First-principles data

* low-density amorphous InGaZnO4 (5.53 g/cm³), Ga atom (bonded to 4 O; 2.74 Å from the defect) at interstitial H (charge -1; as a hydroxyl; nearest metals Ga at 2.6 Å, Ga at 2.7 Å, Zn at 2.8 Å, In at 2.9 Å and In at 3.0 Å): r2SCAN (remark: not checked against measurements; a learned potential made the glass; metals trap two of the electrons, and in HSE06 such forms are almost never as stable as charge +1; includes a lasting rearrangement of the glass; without the cell's charged background, about 0.2 eV higher per unit of positive charge; with the core hole its sign may differ) initial-state contribution to the Ga 1s binding energy shift from the average over Ga atoms in the defect-free film -0.20 eV, initial-state ΔBE(Ga 1s) vs. the same atom without the defect 0.04 eV
* amorphous Si28B24N54C8H10 cell representing SiBCN with 8 at.% H, reaction B-N + HF → B-F + H-N of one molecule with one B-N bond, 3-bond average, typical sites: PBE0-D3(BJ) on r²SCAN+rVV10 geometries (remark: barely checked against measurements; the glass is a bond-switching model; this glass's gap and easiest reactions may be those of defects; probably about 0.2 eV too low, to judge by coupled cluster on molecules; many such bonds gave no path; at some sites the attacked bond doesn't fully break; at some sites a higher saddle may lie on the way) ETS (vs. free gas + empty glass) 0.83 eV, transition-state energy above the molecule's lowest state beside the bond 0.67 eV
* (111) surface of silicon with one H atop every top-layer Si atom, etch step (*Si)3SiH + HF(g) → (*Si)2SiHF + *SiH (HF breaking the Si-Si back bond), 1.15 nm² surface cell: ωB97M-V//r²SCAN+rVV10 (remark: not checked against measurements) pre-reaction adsorption energy, negative for a bound state -0.11 eV, reaction energy relative to the separated reactants -0.33 eV
* diffusion of the N vacancy along the (0001) twin boundary in WC-type TaN: PBEsol (remark: not checked against measurements) E_seg relative to the same defect in bulk TaN (negative = bound) -1.85 eV
* gas-phase dissociative ionization e⁻ + HfF4(OMe2) → HfF3(OMe2)⁺ + F + 2 e⁻: B2GP-PLYP-D3(BJ)//ωB97X-D3(BJ) (remark: not checked against measurements) reaction threshold energy from thermochemistry at 0 K 12.58 eV
* O-bound (ethylcyclopentadienyl)ruthenium fragment from the reaction of (EtCp)2Ru with surface O-H (byproduct EtCpH) on amorphous TiO2 having 4.1 OH per nm², reaction Ru(EtCp)* + H2 → RuH* + EtCpH, 1.46 nm² supercell: HSE06-D3(BJ)//r²SCAN+rVV10 (remark: not checked against measurements; one patch of a glass that a learned potential made; other bonds change too) reaction energy to the adsorbed products, relative to the separated reactants -0.35 eV, ΔE_rxn (separated reactants → separated products) 2.46 eV, by-product desorption energy 2.81 eV
* CCHCHCHCO* → CCHCHCHC* + O* on Rh(111) precovered with 7.9 O/nm², surface cell area 1.01 nm²: rev-vdW-DF2 (remark: this method missed its lab check on clean surfaces' barriers; the layer rearranges into a higher form than its reference, and a lower one may exist; the barrier may be too high, as the path starts above the reactants' lowest state; the search may have missed a lower arrangement of the layer) intrinsic activation energy of the surface step, from the adsorbed reactant 2.04 eV, reverse reaction barrier with respect to separately adsorbed products 1.33 eV
* interstitial H in amorphous In-Ga-Zn oxide (In:Ga:Zn = 2:1:3): DD-PBE0 (remark: a learned potential made the glass; not checked against measurements; in r2SCAN it would probably ionise first at some sites) standard deviation over sites of the lowest single-hop migration barrier for H moving between metal atoms, charge state -1 0.27 eV